DFT results

one Sr atom on free-standing monolayer 1T-PtSe2 with one Pt vacancy
functional: RPBE on r2SCAN+rVV10 geometries
remark: the same calculation in r2SCAN+rVV10 missed its lab check; the atom pulls one of the sheet's from its place
transition-state energy for penetration relative to the free atom: -2.57 eV
energy at the through-sheet saddle point with respect to an adatom on the defect-free sheet: -0.87 eV

one zirconium atom on an unsupported 1T-phase HfSe2 monolayer with one selenium vacancy on the upper side
functional: RPBE on r2SCAN+rVV10 geometries
remark: the same calculation in r2SCAN+rVV10 missed its lab check; may not be converged
transition-state energy for penetration relative to the free atom: -2.78 eV
energy at the through-sheet saddle point with respect to an adatom on the defect-free sheet: 1.61 eV

one H atom on free-standing graphene with a six-atom hole (one ring) whose 6 rim atoms each carry one H
functional: r2SCAN+rVV10
remark: not checked against measurements; roughly relaxed, and needn't be a minimum or a saddle
energy relative to the free atom held at the neck of the widest channel: 0.06 eV

one Y atom on free-standing monolayer 1H-MoTe2 with O in place of one Te of the upper face
functional: RPBE on r2SCAN+rVV10 geometries
remark: the same calculation in r2SCAN+rVV10 missed its lab check
transition-state energy for penetration relative to the free atom: -0.98 eV
energy at the through-sheet saddle point with respect to an adatom on the defect-free sheet: 0.33 eV

one Mn atom on free-standing graphene with a six-atom hole (one ring) whose 6 rim atoms each carry one H
functional: r2SCAN+rVV10
remark: this method missed its lab check; the highest hop lies on one face, not in the crossing
transition-state energy for penetration relative to the free atom: 0.75 eV
energy at the through-sheet saddle point with respect to bulk manganese: 4.20 eV
energy at the through-sheet saddle point with respect to an adatom on the defect-free sheet: 1.16 eV

single Sc atom on freestanding 1H-MoTe2 monolayer with an Te divacancy formed by removing the top and bottom Te atoms of one column
functional: rev-vdW-DF2 on r2SCAN+rVV10 geometries
remark: the same calculation in r2SCAN+rVV10 missed its lab check
transition-state energy for penetration relative to the free atom: -3.54 eV
energy at the through-sheet saddle point with respect to an adatom on the defect-free sheet: -1.83 eV

Ir adatom on free-standing graphene with a hexavacancy (one six-membered ring missing) whose 6 rim atoms are replaced by O
functional: HSE06+rVV10 on r2SCAN+rVV10 geometries
remark: the same calculation in r2SCAN+rVV10 missed its lab check
transition-state energy for penetration relative to the free atom: -0.11 eV

one chlorine atom on suspended monolayer 1H-WS2 with a single top-side sulfur vacancy
functional: rev-vdW-DF2 on r2SCAN+rVV10 geometries
remark: r2SCAN+rVV10 missed the one such barrier measured; bonds of the sheet break open; partly strain, at r2SCAN+rVV10's lattice constant
transition-state energy for permeation relative to the free atom: 4.56 eV
transition-state energy for crossing the sheet vs. ½ Cl2: 5.98 eV
relative energy of the penetration transition state, pristine-sheet adatom reference: 5.52 eV

single Ca atom on suspended 1H-MoS2 monolayer with three S-column vacancies surrounding a single ring
functional: r2SCAN+rVV10
remark: this method missed its lab check
transition-state energy for penetration relative to the free atom: -1.88 eV
energy at the through-sheet saddle point with respect to bulk calcium: 0.36 eV
energy at the through-sheet saddle point with respect to an adatom on the defect-free sheet: -0.11 eV

one O atom on free-standing monolayer h-BN with a four-atom hole (one N and its three neighbours)
functional: RPBE-D3(0) on r2SCAN+rVV10 geometries
remark: r2SCAN+rVV10 missed the one such barrier measured; bonds of the sheet break open; partly strain, at r2SCAN+rVV10's lattice constant
transition-state energy for permeation relative to the free atom: -4.59 eV
transition-state energy for crossing the sheet vs. ½ O2: -1.71 eV
relative energy of the penetration transition state, pristine-sheet adatom reference: -2.99 eV

one Cl atom on free-standing monolayer h-BN with a four-atom hole (one N and its three neighbours) whose 6 rim atoms each carry one H
functional: HSE06-D3(BJ) on r2SCAN+rVV10 geometries
remark: r2SCAN+rVV10 missed the one such barrier measured; partly strain, at r2SCAN+rVV10's lattice constant
transition-state energy for permeation relative to the free atom: 0.69 eV
transition-state energy for crossing the sheet vs. ½ Cl2: 2.00 eV
relative energy of the penetration transition state, pristine-sheet adatom reference: 1.19 eV

lone zirconium atom on a free-standing one-layer 1H-WS2 membrane with a small pore of two neighbouring missing S columns
functional: RPBE on r2SCAN+rVV10 geometries
remark: the same calculation in r2SCAN+rVV10 missed its lab check
transition-state energy for penetration relative to the free atom: -1.96 eV
energy at the through-sheet saddle point with respect to an adatom on the defect-free sheet: -0.21 eV

one Br atom on free-standing graphene with a single C vacancy whose 3 rim atoms are replaced by N
functional: HSE06-D3(BJ) on r2SCAN+rVV10 geometries
remark: r2SCAN+rVV10 missed the one such barrier measured; bonds of the sheet break open; partly strain, at r2SCAN+rVV10's lattice constant
transition-state energy for permeation relative to the free atom: 5.64 eV
transition-state energy for crossing the sheet vs. ½ Br2: 6.79 eV
relative energy of the penetration transition state, pristine-sheet adatom reference: 6.22 eV